Calculated properties

compound  system  functional  remark  core-level Zr 3d binding-energy shift (relative to the same atom without the defect) [eV]
amorphous Hf0.5Zr0.5O2 on amorphous SiO2  Zr atom (bonded to 5 O at 1.97 to 2.81 Å; 3.9 Å from the defect's centre; 2.3 Å into the amorphous Hf0.5Zr0.5O2 from the interface) at an O vacancy (charge -2; 5.6 Å into the amorphous Hf0.5Zr0.5O2 from the interface) in a stack  HSE06 ΔSCF  atoms' shifts narrowly missed their lab check; one small model of the interface; includes a wider rearrangement of the stack  -2.19